DFT results

Crystal; Symmetry; Case; Functional; Cell spin magnetic moment [μB]; Maximum atom-resolved spin moment [μB]
M-YTaO4; C2/c; Al substituting for Ta, 1 in 4; r²SCAN; 2; 0.673
GeCu2O4; C2/c; S replacing O (S_O), 1 in 16; LDA; 0.000; 0.000